1. Ag2CoSiTe4 [I-42m]: MACE-MPA-0 (machine-learned potential) B<sub>0</sub> 41 GPa
2. NbAuIn [P63/mmc], on the lattice of NbAuAl: GGA-PBEsol B<sub>0</sub> 260 GPa